DFT results

Task: estimate the r2SCAN result for an H atom (of a hydroxyl; nearest O at 0.992 and 1.58 Å; its O has Zn at 1.93 Å (which has 4 O), Ga at 1.96 Å (6 O)) at interstitial H (charge -1; as a hydroxyl; nearest metals Zn at 2.2 Å, Ga at 2.2 Å, Ga at 2.6 Å, Zn at 2.8 Å and In at 3.1 Å) in amorphous-phase InGaZnO4 (remark: such values missed their lab check, which had only other elements; a learned potential made the glass; metals trap two of the electrons, and in HSE06 such forms are almost never as stable as charge +1; includes a lasting rearrangement of the glass).
Answer: quadrupole coupling C_Q of ²H 0.203 MHz and field-gradient asymmetry η 0.13